crystal & symmetry & theory & result \\
\hline
Ti5Ge2Si2 & Cmce & r²SCAN & per-atom electron population of the occupied Si(3p) states 3.1; band center ε_3p − E_F of occupied Si states -3.33 eV \\
C10H10Cl6OZr & P-1 & r2SCAN+rVV10 & per-atom electron population of the occupied O(2p) states 4.6; centre of gravity of the occupied O 2p states with respect to the top of the valence band -4.32 eV; per-atom electron population of the occupied Cl(3p) states 5.3; centre of gravity of the occupied Cl 3p states with respect to the top of the valence band -1.75 eV \\
Ru2BaB2 & I4/mmm & r²SCAN & ρ × λ (worst axis) 195 ×10⁻¹⁶ Ω m² \\
La6Ge2Te3S & C2/m & r2SCAN+rVV10 & shear modulus of elasticity 35.3 GPa; modulus of elasticity in tension 89.1 GPa; Poisson's coefficient ν 0.26; density ρ 6.14 g/cc; incompressibility K 62.7 GPa; universal elastic anisotropy (A_U) 1.6 \\
Rh3Si2 & P-3m1 & r²SCAN & Si-site V_zz 1.97 ×10²¹ V/m²; silicon electric field gradient (EFG) asymmetry parameter 0.00 \\
Be2AgCsF6 & C2/c & r²SCAN & m*_DOS (electrons) 0.80 m₀; N_C (300 K) 1.8e+19 per cm³; spacing of the two lowest CBs 1.59 eV; valence-band hole effective mass 30 m₀; density of states effective mass of holes 17 m₀; effective density of states in the valence band at 300 K 1.7e+21 per cm³ \\
C3H12Ga2N2Se7 & P21 & r2SCAN+rVV10 & stiffness matrix element C44 5.8 GPa; stiffness matrix element C55 9.1 GPa; stiffness matrix element C66 10.3 GPa; stiffness matrix element C15 2.0 GPa; stiffness matrix element C25 -0.4 GPa; stiffness matrix element C35 -2.4 GPa \\
C8H18N2NiS2 & Pc & r2SCAN+rVV10 & Bader volume averaged over N sites 7.9 Å³; Bader volume averaged over H sites 6.4 Å³; Bader volume averaged over Ni sites 13.9 Å³; Bader volume averaged over C sites 8.2 Å³; Bader volume averaged over S sites 28.6 Å³ \\
La5NiGe2 & Pbam & r²SCAN & per-atom electron population of the occupied Ge(4s) states 1.4; band center ε_4s − E_F of occupied Ge states -7.75 eV; per-atom electron population of the occupied Ge(4p) states 3.0; band center ε_4p − E_F of occupied Ge states -1.57 eV \\
C19H13BF2N2O2 & Cc & r2SCAN+rVV10 & ΔE(VB1–VB2) 0.00 eV \\
Pt2TaMg & Pmm2 & r²SCAN & real permittivity ε′ at 633 nm -4.5; dielectric loss factor ε″ at 633 nm wavelength 19 \\
ScMn2O5 & Pbam & r2SCAN+U & hole eff. mass (a direction) 1.5 m₀; hole effective mass along b 2.7 m₀; hole eff. mass (c direction) 17 m₀ \\
Al2Ir2CoFeV2 & P-4m2 & r²SCAN & V-site V_zz 0.59 ×10²¹ V/m²; vanadium electric field gradient (EFG) asymmetry parameter 0.10; V quadrupolar coupling magnitude 0.740 MHz; highest V NQR frequency 0.158 MHz; Fe-site V_zz -2.00 ×10²¹ V/m²; iron electric field gradient (EFG) asymmetry parameter 0.00 \\
BeIn2I4 & P21 & r2SCAN+rVV10 & Bader volume averaged over Be sites 2.6 Å³; Bader volume averaged over In sites 31.7 Å³; Bader volume averaged over I sites 46.7 Å³ \\
Sc2HfPt3Ge3 & Amm2 & r²SCAN & volume 17.0 Å³ per atom \\
Zn3Sc2Y3 & Immm & r²SCAN & Sc-site V_zz 2.81 ×10²¹ V/m²; scandium electric field gradient (EFG) asymmetry parameter 0.23; Sc quadrupolar coupling magnitude 14.9 MHz; highest Sc NQR frequency 3.18 MHz \\
MoW2Nb8 & C2/m & r²SCAN & average Nb Bader charge 0.31 e; average W Bader charge -0.90 e; average Mo Bader charge -0.69 e \\
Ga2Ag5Ca & Immm & r²SCAN & interband imaginary permittivity ε″ at 0.5 eV 74; interband imaginary permittivity ε″ at 0.75 eV 55; interband imaginary permittivity ε″ at 1 eV 33; interband imaginary permittivity ε″ at 1.25 eV 29; interband imaginary permittivity ε″ at 1.5 eV 21; interband imaginary permittivity ε″ at 2 eV 10 \\
Ag6Tl4S5 & P31m & r2SCAN+rVV10 & Ag–S nearest-neighbor distance 2.38 angstrom; Tl–S nearest-neighbor distance 3.04 angstrom \\
Ag2Mg2Sc & Cmmm & r²SCAN & C_abs/V of a small sphere in water (400–700 nm) 18 μm²/μm³; C_abs/V of a small sphere in water (700–1350 nm) 5.6 μm²/μm³ \\
ZnK2SiSe4 & Fddd & r2SCAN+rVV10 shifted to the HSE06 gap & long-wavelength index of refraction 2.14; optical permittivity ε_opt 4.56; refractive index n (λ = 589 nm) 2.23; optical anisotropy Δn in the long-wavelength limit 0.121; Δn at 589 nm 0.135; ν_d 17 \\
SrLaAuO3 & Cmcm & r²SCAN & La quadrupolar coupling magnitude 113 MHz; highest La NQR frequency 23.0 MHz \\
Be3K4O5 & C2/c & r²SCAN & average K Bader charge 0.83 e; average Be Bader charge 1.73 e; average O Bader charge -1.70 e \\
Hf2MoIr & Fm-3m & r²SCAN & fractional change in magnetic moment per fractional change in volume 8.52; incompressibility K 201 GPa \\